Simulation summary

[r2SCAN] orthorhombic CeSn2S4 (Cmcm): abs(m_spin) on Ce (SOC) = 0.84 μB
[r2SCAN+rVV10] Ba3NpS6 (R-3c): abs(m_spin) on Np (SOC) = 1.45 μB
[r2SCAN] CaCoAuP (P4/nmm): abs(m_spin) on Co (SOC) = 0.65 μB
[r2SCAN+rVV10] cubic Cs2KYbBr6 (Fm-3m): abs(m_spin) on Yb (SOC) = 0.76 μB
[r2SCAN] tetragonal La2MnAuN (P4/mmm): abs(m_spin) on Mn (SOC) = 2.98 μB
[r2SCAN+rVV10] monoclinic Tl2PaNpSe4 (P2/m): abs(m_spin) on Pa (SOC) = 1.15 μB, abs(m_spin) on Np (SOC) = 3.65 μB
[r2SCAN] Hf10VSnSb4 (I422): abs(m_spin) on V (SOC) = 1.50 μB
[r2SCAN+U] rhombohedral BiNiO3 (R-3): abs(m_spin) on Ni (SOC) = 1.64 μB, abs(m_spin) on O (SOC) = 0.16 μB, total spin mag. moment incl. SO coupling = 1.10 μB per formula unit
[r2SCAN] tetragonal BiMnPa2O8 (I-4): abs(m_spin) on Mn (SOC) = 3.26 μB, total spin mag. moment incl. SO coupling = 4.00 μB per formula unit
[r2SCAN] monoclinic Ba2EuUO6 (P21/c): abs(m_spin) on Eu (SOC) = 6.18 μB, abs(m_spin) on U (SOC) = 0.52 μB, total spin mag. moment incl. SO coupling = 6.92 μB per formula unit
[r2SCAN] tetragonal KLiPa2S5 (I4/mcm): abs(m_spin) on Pa (SOC) = 0.72 μB, total spin mag. moment incl. SO coupling = 1.87 μB per formula unit
[r2SCAN+U] monoclinic Ra2CaNpO6 (C2/m): abs(m_spin) on Np (SOC) = 0.98 μB